Computed values

## NaGaGeO4 in I-4
MS1 results
enthalpy of formation: -1.91 eV/atom

## Ba4Cl3FAt4 in I-42m
SCAN+rVV10 results
enthalpy of formation: -2.68 eV/atom

## Bi6Sn4AuAg in P1
PET-MAD-S 1.6 (machine-learned potential) results
enthalpy of formation: 0.13 eV/atom

## Al3BP3As in Pmm2
PBEsol results
enthalpy of formation: -0.34 eV/atom

## Be2Sn2P3Sb in C2
PBEsol results
enthalpy of formation: -0.14 eV/atom

## HfGeN2O in I4mm
r²SCAN results
enthalpy of formation: -1.35 eV/atom

## LaYTl2Te3S in Pm
LDA results
remark: doubtful: it includes the strain energy of another functional's geometry
enthalpy of formation: -1.12 eV/atom

## PbGe3O8 in P2/m
r²SCAN results
enthalpy of formation: -1.52 eV/atom